Computed values

At the an independent-particle absorption spectrum (r2SCAN+rVV10, shifted to HSE06's gap) level, Ho2Te3 (Fddd) (remark: 4f levels left out) shows a computed offset of the absorption edge above Eg of 0.95 eV, a Δn at 589 nm of 0.088 and a real part of the complex refractive index at 589 nm of 3.70.

According to Boltzmann equation in r2SCAN+U, CsMnGaF₇ (C2) (temperature: 300) (remark: without scattering by spins) has a κl,avg (300 K, phonon BTE, r2SCAN+U) of 1.34 W/mK, a lattice thermal conductivity along the least conductive direction at 300 K (r2SCAN+U) of 0.71 W/mK and a r2SCAN+U anisotropy ratio (max/min) of the lattice thermal conductivity at 300 K of 2.4.

At the HSE06 level, NaSrLaZn₃O₆ (P1) shows a computed Eg of 3.99 eV.

According to r2SCAN, the (061) surface of Be5Si3 (Cmcm) has an E_surf of 0.53 J m-2.

At the r2SCAN level, the WGe₂ (001) surface (I4/mmm) shows an electron work function of 4.58 eV.

According to r2SCAN, the V₃W (100) surface (Pm3̄n) has an electron work function of 4.30 eV.

At the anisotropic Eliashberg theory in r2SCAN level, V3B7 (P6/m) (spin-orbit: if heavy) shows a superconducting transition temperature from anisotropic Eliashberg theory in r2SCAN, including any correction for spin-orbit coupling of 0.0 K.

At the phonons alone in r2SCAN, at 300 K level, DyNiCuSi₂ (I4̄m2) shows an electronic mean free path ℓ at T = 300 K calculated with r²SCAN of 11.1 nm.

According to r2SCAN, Ta₅NbC₃ (P31m) has a mass per unit volume of 13.77 g/cc, a ΔE vs. competing phases of 1 meV atom⁻¹, a cohesive energy (E_coh) of 8.35 eV/atom and an electronic DOS g(EF) of 0.22 per eV per atom.

According to r2SCAN+rVV10, Sc₂(CN₂)₃ (R3̄c) has a net magnetic moment μ of 0.00 μ_B/atom.

According to r2SCAN+rVV10, ScSbS₃ (R3m) has a formation energy per atom of -1.19 eV/atom.

According to r2SCAN+rVV10, CsBaBi₂O₆ (Fm3̄m) has an optical transmission window width above the lowest-energy plasmon of 0.15 eV, an energy width of the hyperbolic regime of 0.00 eV, a CIELAB chroma C*ab of 11, a lightness in CIE L*a*b* colour space of 37, an a* value of -2 and a b* component in CIE L*a*b* color space of -11.

At the r2SCAN+rVV10 level, NaTl₂LaS₃ (P2₁/m) shows a formation energy per atom of -1.39 eV/atom.

According to r2SCAN, Hf₂CuGa₅ (P4/mmm) has a ρ(300 K) of 10.8 μΩ cm.

According to r2SCAN, Li₂Pd₂Be₇B (R3m) (spin-orbit: if heavy) has a lowest principal value of ρe-ph at 300 K from r2SCAN with any correction for spin-orbit interaction of 13.95 μΩ cm, a resistivity anisotropy ρ_max/ρ_min (r2SCAN, with any spin-orbit correction) of 1.25, an electrical resistivity due to phonon scattering at 77 K in the Ziman approximation, using r2SCAN with any correction for spin-orbit interaction of 0.93 μΩ cm, a temperature coefficient of the phonon-limited resistivity at 300 K of 0.507 % per K, an electron Drude lifetime τD at T = 300 K from r2SCAN, with spin–orbit correction if any of 21.5 fs and an unscreened plasma frequency (r2SCAN, spin-orbit corrected where applicable) of 3.77 eV.

According to r2SCAN, AuSbS₂ (P2₁/c) has a formation energy per atom of -0.21 eV/atom.

According to r2SCAN+rVV10, Y4CoSc3W4O24 (P1) has a formation energy per atom of -3.09 eV/atom.

At the an optimally tuned hybrid (PBE-based, with a spin-orbit correction) level, Cs3CuSiTe3Se (Cm) shows a computed Eg^dir − Eg (optimally tuned hybrid) of 0.02 eV.

At the r2SCAN level, YbCo₂Al₉ (P6/mmm) shows a mass per unit volume of 4.39 g/cc, a ΔE vs. competing phases of 33 meV atom⁻¹, a cohesive energy (E_coh) of 4.01 eV/atom and an electronic DOS g(EF) of 0.17 per eV per atom.

According to r2SCAN, Ti₂SnO₆ (P3̄1m) has a compression modulus of 222 GPa.

According to r2SCAN+U, MgTi(BO₃)₂ (R3̄) has a compression modulus of 158 GPa.

At the r2SCAN, harmonic level, Ba3Sr3Au4Al4O10 (R3) (element: Au) shows a lowest zone-center optical phonon frequency from r2SCAN (imaginary modes shown as negative) of 39 cm⁻¹, a highest zone-centre mode frequency from r²SCAN, neglecting LO–TO splitting of 820 cm⁻¹, a lowest r2SCAN vibrational frequency among modes that double the unit cell (negative for an imaginary mode) of 19 cm⁻¹, a r²SCAN minimum phonon frequency (negative if imaginary, otherwise set to 0) of 0 cm⁻¹, a phonon cutoff frequency from r2SCAN of 822 cm⁻¹ and a ⟨ωph⟩ (r2SCAN) of 289 cm⁻¹.

According to r2SCAN+U, CaYCrTcO₆ (P2₁) has a V/N of 11.3 Å³ per atom.

According to r2SCAN, Co₃AlO₆ (Pc) has a mass per unit volume of 5.89 g/cc, a ΔE vs. competing phases of 11 meV atom⁻¹ and a cohesive energy (E_coh) of 5.29 eV/atom.